HSEsol run on 2H-CuGaO2 finished: theoretical Eg = 2.4 eV [measured: CuGaO2 (delafossite): optical gap = 3.6 eV (direct absorption edge)]
HSE06@PBE run on monoclinic In2GaAlN4 (Cm), (010) surface plane, 5.0 Å film finished: theoretical lowest direct band-gap energy E_dir = 1.684 eV
GGA-PBEsol run on cubic In (Fm-3m), (001) surface plane, 7.2 Å film (remark: doubtful: it includes the strain energy of another functional's geometry) finished: surface energy per unit area = 0.5 J/m^2 [measured: In (phase not stated): mean surface energy = 0.674 J/m² (high temperature, printed temperature unit doubtful)]
r²SCAN run on triclinic MgZn3Cl8 (P1), S(Cl) (site 4 of 8), 1 in 16 finished: total spin moment per cell = 0.999 μ_B, maximum site-projected spin moment = 0.549 μ_B
HSE03 run on orthorhombic Sc4AlN5 (Immm), (010) surface plane, 6.7 Å film finished: electron affinity (EA) = 2.8 eV
optB88-vdW run on Pb4CdSTe4 (Cm), neutral Cd-on-Pb antisite (site 1 of 4), 30-atom cell, from the pure elements (remark: doubtful: it includes the strain energy of another functional's geometry) finished: energy of formation = 0.4 eV
PET-MAD-S 1.6+D3(BJ) (machine-learned potential) run on monoclinic AlInB6N4P4 (Pm) finished: heat of formation = -0.2 eV per atom
GGA-PBEsol run on orthorhombic PtNiGe2 (Pmc2_1), (010) surface plane, 6.1 Å film finished: work function φ = 4.6 eV
GGA-PBE run on tetragonal TiMoCoAu (P4mm), (110) surface plane, 4.5 Å film finished: work function φ = 4.4 eV
DFT-LDA run on monoclinic WSSe (Cm), free-standing 2D crystal, 2 layers finished: hole effective mass (harmonic mean over directions) = 0.978 m_e
r²SCAN run on orthorhombic Mg2Zn2S3Se (Pmm2) finished: volumetric mass density = 3.370 g/cc, mean distance to the closest neighbouring atom = 2.386 Å, lattice constant a = 3.939 Å, lattice constant b = 7.916 Å, c lattice constant = 5.603 Å, average distance from Zn to its 4 nearest neighbors = 2.383 Å
r²SCAN run on InSc3N4 (Pmm2), Hg substituting for Sc (site 3 of 3), under +2% of biaxial strain in the (001) plane ({10-10} on the underlying hexagonal axes), 1 in 12 finished: ΔE_sub = 7.5 eV